Simulation summary

## Cl/Si₀.₅Ge₀.₅(100)-(2×1) with two Cl per dimer, one on each atom, Cl atom (bonded to Si of the surface) of reacted ClF3 (split into Cl (on Si) and 3 × F (on Si)), 0.82 nm⁻² coverage
PBEsol ΔSCF on r2SCAN+rVV10 geometries results
remark: one random arrangement of the alloy; other products may be lower
core-level Cl 2p3/2 binding energy (from the vacuum level of the adsorbate-free surface, calibrated to one measured line): 205.29 eV

## clean Ni(111) single-crystal surface, ordered monolayer of the carboxylic acid C13H26O2 (R-COOH → RCOO* + ½ H2, R = dodecyl)
BEEF-vdW on rev-vdW-DF2 geometries results
remark: this kind of calculation missed its lab check
packing density with the lowest energy per molecule (out of 3.85, 4.81 and 5.5): 3.85 molecules/nm²

## second intermediate species in Si–N bond rupture through attack of HF₂⁻ on Si(NH₂)₂(OH)-NHSiH₃ (a molecular model of silicon nitride) in aqueous medium, 1 further explicit water, etchant at 1 mol/L, associative path; at this point: adduct
ωB97M-V/SMD//B3LYP-D4 results
Si-N Wiberg bond order (bond to the leaving group): 0.59
intrinsic atomic orbital charge on the central Si: 1.77 e
intrinsic atomic orbital charge on the leaving N: -1.11 e
Si-F Wiberg bond order (new bond): 0.45

## the reaction SiH2I2* → SiH2I* + I* on Si-terminated Mo3Si(110) precovered with 14.8 F per nm², 1.35 nm² cell
RPBE//rev-vdW-DF2 results
remark: the surface itself rearranges; the layer rearranges into a lower form than its reference; an adsorbed state may be short-lived; it may split as it lands; the layer has a lower arrangement that the search missed; counts from the reactant's rearranged layer; the top may be too high, as its layer is in a higher form than the reactant's; may include a further rebuilding of the surface; only an estimate, as no saddle converged; the reactant is unbound in this method, so this means little
activation barrier from the adsorbed reactant: 3.79 eV

## Si diffusion along the Rh(111)/Al-terminated α-Al₂O₃(0001) coincidence interface, surface cell ratio 3:1, misorientation 30°, ε1 = -2.2% and ε2 = -2.2% in Al₂O₃
DFT-PBEsol results
remark: the same calculation in r2SCAN missed its lab check; an idealized interface; the cell's two interfaces act on each other across the thin layer
activation energy including any defect formation (along [-101]): 2.34 eV
activation energy including any defect formation (along [1-21]): 2.34 eV
activation energy in the easiest direction minus the bulk's: -0.90 eV
activation energy in the easiest direction minus the bulk's, plus the segregation energy: -1.30 eV

## a 2-atom Re cluster on Ta(110), lowest form found, unreacted with the surface
r2SCAN+rVV10 results
remark: this method missed its lab check
binding energy per atom against isolated adatoms (positive if bound): -0.07 eV
energy to detach one atom as an isolated adatom: -0.14 eV
energy per atom relative to the bulk metal: 1.03 eV
binding energy per atom against free atoms (positive if bound): 6.93 eV

## parallel bilayer of CdI2-type ZnBr2 on ZrSe2 in AbC CaB stacking, registry given bottom first, anions in caps, strained to a shared lattice constant a
optB86b-vdW results
remark: not checked against measurements
electrostatic potential step (vacuum above minus below): 139.2 mV

## amorphous mixed oxide of indium, gallium and zinc in the atomic proportions 2:3:1, In atom (bonded to 4 O; to 5 O without the defect; 3.43 Å from the defect) at interstitial H (charge +1; as a hydroxyl; nearest metals Ga at 2.4 Å, In at 2.5 Å, Ga at 2.5 Å, Ga at 2.8 Å and Ga at 3.0 Å)
DFT-r2SCAN results
remark: not checked against measurements; a learned potential made the glass; includes a lasting rearrangement of the glass; without the cell's charged background, about 0.2 eV higher per unit of positive charge; with the core hole its sign may differ
initial-state In 1s binding-energy shift (relative to its element's mean in the defect-free film): 0.51 eV
initial-state In 1s binding-energy shift (relative to the same atom without the defect): 0.28 eV

## oxygen vacancy in amorphous mixed In–Zn oxide, metal ratio In:Zn = 1:1, sample #6 (162 atoms), Fermi level at the CBM, relative to ½O₂
HISS results
remark: a learned potential made the glass; not checked against measurements
formation energy at the most stable site (charge +2): 2.76 eV

## LaAlO₃ glass, reaction La-O + H2 → La-H + H-O of one molecule with one La-O bond, one reaction site selected for a low transition state, bond length 2.4 Å, 7 O on the attacked La, 1 Al and 2 La on the leaving O, angles to that bond at O of 102° and 125°
rev-vdW-DF2 on r2SCAN+rVV10 geometries results
remark: not checked against measurements; a learned potential made the glass; the search is unsure in glasses with a metal
energy of the molecule beside the bond before it reacts (relative to the free gas and the empty glass): 0.37 eV

## interstitial-type O defect near the boundary of non-crystalline HfO₂ on non-crystalline InGa₃Zn₂O₈, within amorphous HfO₂, 0.7 Å off interface 1, attached to 1 O in charge state q = +2, to 2 Hf and 2 Zn in charge state q = -2
DFT-HSE06 results
remark: one site in one model; includes a wider rearrangement of the stack; not converged with the cell's size; this method missed its lab check
effective correlation energy U (charge -1): -0.82 eV

## ZrB₂ (space group P6/mmm), AlB₂-type crystal, [0001] tensile test, cell otherwise free to relax
DFT-r2SCAN results
distance between the Zr-B neighbours that the load stretches most (at 12.5% tensile strain): 2.686 Å
distance between the Zr-B neighbours that the load stretches most (at 15% tensile strain): 2.715 Å
distance between the Zr-B neighbours that the load stretches most (at 17.5% tensile strain): 2.746 Å
distance between the Zr-B neighbours that the load stretches most (at 20% tensile strain): 2.777 Å
distance between the Zr-B neighbours that the load stretches most (at 22.5% tensile strain): 2.809 Å
distance between the Zr-B neighbours that the load stretches most (at 25% tensile strain): 2.842 Å

## the reaction SiH3N(CH3)2* → N(CH3)2* + SiH3* on Si-terminated IrSi(011) (axes b < a < c) precovered with 2.5 CH2CHCH2 per nm², 1.57 nm² cell
harmonic transition-state theory on optB88-vdW//rev-vdW-DF2 results
remark: the same calculation in rev-vdW-DF2 missed its lab check on clean surfaces' barriers; the layer rearranges into a higher form than its reference, and a lower one may exist; the path may rise further; any barrier to entering the layer is left out; only an estimate, as no saddle converged; may be too fast, as any rise to the separated fragments isn't counted
log10 of the reaction probability per collision from the gas (300 °C, if the layer doesn't block it): -4.8

## Cp adsorbed on Si-terminated Mo5Si3(110)
rev-vdW-DF2 results
net Bader charge on the adsorbate: -1.37 e
work function change on adsorption (one adsorbate per 1.01 nm²): -0.36 eV
highest harmonic wavenumber of the adsorbate: 3116 cm-1

## amorphous SiO2 with 4.1 OH per nm², band of the bend of OH bonded to Si (mixed with the motion of the slab's own bonds; Si-O stretch of OH bonded to Si; one mode per cell) at the reacting site before the step O-H* + SiMe3(OEt) → O-SiMe3* + EtOH, 1.5 nm² cell
r2SCAN+rVV10 results
remark: not checked against measurements; one small patch, and a learned potential made the glass; less sure, as it couples to atoms that were held
infrared intensity (per cell, field normal to the surface): 69 km/mol

## 6-atom Rh cluster on the bare IrO₂(110) surface, most stable structure located, not reacted with the substrate
r2SCAN+rVV10 results
remark: this method missed its lab check; the thin slab distorts
binding energy per atom against isolated adatoms (positive if bound): 0.77 eV
energy to detach one atom as an isolated adatom: 0.52 eV
energy per atom relative to the bulk metal: 1.06 eV
binding energy per atom against free atoms (positive if bound): 4.72 eV
energy to split into adsorbed clusters of 4 and 2 atoms: 0.56 eV
energy to split into adsorbed clusters of 3 and 3 atoms: 1.48 eV

## β-Si3N4(0001) with 6.0 NH2 and 6.0 NH per nm², C atom (in a molecule with no bond to the surface; bonded to H, 2 C and Hf; one of 10 alike) of intact adsorbed HfCp2Cl2, coverage 0.67 per nm²
HSE06 ΔSCF on r2SCAN+rVV10 geometries results
remark: its lab check passed, but had no case like this
core-level C 1s binding energy (from the vacuum level of the adsorbate-free surface, calibrated to one measured line): 289.21 eV

## TaN (space group P-6m2), cleavage through a sheet of C on N sites in the (10-10) plane, WC structure type, 2.95 C/nm² = 1 per 4 primitive 2D cells, no net cell charge, interplanar spacing at the cut 1.70 Å, terminations N and Ta on the two faces
DFT-r2SCAN results
remark: r2SCAN probably overstates the clean faces' magnetism; the guest affects this cut only indirectly
largest atomic magnetic moment (at a rigid opening of 1.4 Å): 0.64 μB
largest atomic magnetic moment (at a rigid opening of 2.2 Å): 0.73 μB
largest atomic magnetic moment (rigidly separated, far apart): 0.24 μB

## amorphous mixed oxide of indium, gallium and zinc in the atomic proportions 3:2:1, O atom (bonded to 3 In and 1 Ga; 2.57 Å from the defect) at an O vacancy with one H 6.8 Å away (charge +1; as H on metal; the missing O was bonded to 2 In, 1 Ga and 1 Zn; the metals nearest to the vacant site are Zn at 1.9 Å, In at 1.9 Å, Ga at 2.3 Å, In at 2.5 Å and In at 3.4 Å)
LAK on r2SCAN geometries results
remark: such values missed their lab check; a learned potential made the glass; includes a lasting rearrangement of the glass
quadrupole coupling C_Q of ¹⁷O: -3.47 MHz

## the gas-phase dissociation TeH(NEt2)⁻ (in loosely held pieces) → Te(NEt2)⁻ + H
ωB97M-V//ωB97X-D3(BJ) results
remark: not checked against measurements
dissociation energy at 0 K: 1.58 eV

## Zn vacancy with added 2 H near the interface of amorphous Al2O3 on ZnO(11-20), within ZnO, 2.3 Å from interface no. 1
HISS results
remark: one site in one model; not checked against measurements
passivation reaction energy (negative if exothermic) exchanging atoms with H2 molecules (Fermi level at mid-gap of ZnO): -5.93 eV

## Ta at the Σ5 (310)[001] symmetric tilt grain boundary of Ir (fcc), number of solute atoms per unit GB area = 1.07 nm⁻²
DFT-PBEsol results
remark: the same calculation in r2SCAN missed its lab check
segregation energy from its most stable site in bulk Ir (negative if bound) (most stable site): -0.33 eV

## gas-phase protolysis Pt(CH3)3Cp + CH3C(O)OH → Pt(CH3C(O)O)(CH3)2Cp + CH4
PBE0-D3(BJ)//ωB97X-D3(BJ) results
remark: the same calculation in ωB97M-V missed its lab check on activation energies
activation enthalpy at 298 K (from separated reactants, singlet path): 109.5 kJ/mol

## gaseous Ni(C2Me2)(CO)2, name: (2-butyne)dicarbonylnickel
binary-encounter-Bethe (BEB) theory on Hartree-Fock orbitals with an ωB97M-V threshold results
remark: not checked against measurements; its ionization threshold is unsure
total electron-impact ionization cross section at 8 eV: 0.0192 Å²
total electron-impact ionization cross section at 12 eV: 1.03 Å²